Computed values

compound  symmetry  system  method  remark  result  measured
CeNiTeO6  P42nm, #102  -  r²SCAN+U  without scattering by spins  BTE-calculated LTC along the a axis at room temperature using r2SCAN+U 4.14 W m-1 K-1; b-axis κL at room temperature from the phonon BTE with r2SCAN+U 4.14 W m-1 K-1; lattice thermal conductivity along the c axis at room temperature (BTE, r2SCAN+U) 3.43 W m-1 K-1; largest eigenvalue of κ_lat (r2SCAN+U, phonon BTE, T = 300 K) 4.14 W m-1 K-1; orientation-averaged κph at room temperature with all elements monoisotopic (Boltzmann transport, r2SCAN with a Hubbard U correction) 3.93 W m-1 K-1  -
zirconium digermanide(010)  Cmcm, #63  -  DFT-PBEsol  -  vacuum work function 4.25 eV  -
MgGa2GeN4  I-4, #82  -  DFT (r2SCAN)  -  magnetization M 0.00 μ_B/atom  -
TiW2Ge6  C222  (021) surface  DFT (r2SCAN)  -  vacuum work function 4.74 eV  -
Mg2CdZn2S5  I-4m2  -  DFT (r2SCAN)  -  V/N 21.8 Å³/atom  -
aluminium oxide  C2/m, #12  temperature: 300, grain: 20  Boltzmann equation in PET-MAD, on a structure that the potential relaxed and DFT didn't  -  off-diagonal share of the lattice thermal conductivity at room temperature in an MLIP-based BTE calculation 1.22 %; fraction of the scattering of heat-carrying phonons arising from four-phonon (4ph) processes at room temperature in a Boltzmann transport calculation with a machine learning interatomic potential (MLIP) 3.3 %; Λ50 at room temperature (phonon BTE, MLIP) 44.1 nm; κ_lat (a axis, 300 K, MLIP-BTE) 25.62 W m-1 K-1; b-axis lattice thermal conductivity at room temperature (machine-learned interatomic potential, phonon BTE) 45.55 W m-1 K-1; phonon thermal conductivity along the c axis at room temperature from the BTE with an ML potential 36.68 W m-1 K-1  Al2O3 (corundum, R-3c): thermal conductivity = 30 W/(m K) (in the basal plane, 298 K); Al2O3 (sapphire, R-3c): thermal conductivity = 32.5 W/(m K) (single crystal, along c)
NbCu2  P6/mmm, #191  -  DFT (r2SCAN)  -  E_f -0.02 eV atom⁻¹  -
AlTi2O5  C2/m, #12  NSP calculation  DFT (r2SCAN)  -  E_f -3.24 eV atom⁻¹  -
MgBeSi2As4  I-4, #82  -  r²SCANh  -  magnetization M 0.00 μ_B/atom  -
ZrNb3N4  Pm-3m, #221  -  r²SCAN, for the best-conducting or the mean polarisation  above a zero of ε1 at 3.66 eV that is too damped to count  energy of the first plasmon for the polarisation of highest conductivity or averaged over polarisations 16.02 eV  -
Zr5InPb3  P63/mcm  -  DFT (r2SCAN)  -  V/N 22.9 Å³/atom  -
Ta4GaSi  I422, #97  -  r²SCAN, for the best-conducting or the mean polarisation  above a zero of ε1 at 1.37 eV that is too damped to count  energy of the first plasmon for the polarisation of highest conductivity or averaged over polarisations 20.82 eV  -